DFT results

| Crystal | Symmetry | Method | Result |
|---|---|---|---|
| NaNO3 | P-62c | HSE06 | theoretical minimum direct energy gap 4.93 eV |
| HgXe3 | P63/mmc | r²SCAN | smallest direct gap of the r2SCAN band structure underlying the model 5.08 eV |